Q: What does MACE-MPA-0 (machine-learned potential) give for Cu4Ga3FeS8 (C2)?
A: The θ<sub>D</sub> from the mean sound velocity is 329.7 K.

Task: estimate the DFT-PBEsol result for Y<sub>6</sub>PSe<sub>3</sub>S<sub>2</sub> (#12).
Answer: θ<sub>D</sub> from the mean sound velocity 353.3 K

Q: What does PET-MAD-S 1.6 (machine-learned potential) give for ZrTa<sub>5</sub>Ru<sub>8</sub>Ga<sub>2</sub> (#10)?
A: The θ<sub>D</sub> from the mean sound velocity is 297.3 K.

Task: estimate the EAM (force field) result for TiTaCo<sub>2</sub>Al<sub>2</sub>Ni<sub>2</sub> (#8) (remark: doubtful: it relaxed to a cell whose proportions differ from the given one's by over 8%).
Answer: θ<sub>D</sub> from the mean sound velocity 293.8 K

Q: What does DFT-PBEsol give for LaAgCu (#12)?
A: The θ<sub>D</sub> from the mean sound velocity is 175.5 K.

Task: estimate the DFT-PBEsol result for BaCu<sub>2</sub>Si (#59).
Answer: θ<sub>D</sub> from the mean sound velocity 257.1 K

Q: What does PET-OMat-S (machine-learned potential) give for TiCu5Ag3 (Imm2)?
A: The θ<sub>D</sub> from the mean sound velocity is 239.2 K.

Q: What does DFT-PBEsol give for Y6BSe3S2 (C2/m)?
A: The θ<sub>D</sub> from the mean sound velocity is 380.3 K.

Task: estimate the PET-OMat-S (machine-learned potential) result for InGa4P2N2Sb (Imm2).
Answer: θ<sub>D</sub> from the mean sound velocity 348.5 K

Task: estimate the PET-OMat-S (machine-learned potential) result for Ti<sub>3</sub>Co<sub>3</sub>Ni<sub>2</sub>Al<sub>2</sub> (#12).
Answer: θ<sub>D</sub> from the mean sound velocity 416.2 K

Q: What does PET-MAD-S 1.6 (machine-learned potential) give for W3PN2 (R32)?
A: The θ<sub>D</sub> from the mean sound velocity is 352.5 K.

Task: estimate the PET-OMat-S (machine-learned potential) result for Zr<sub>3</sub>MoN<sub>6</sub> (#36).
Answer: θ<sub>D</sub> from the mean sound velocity 511.4 K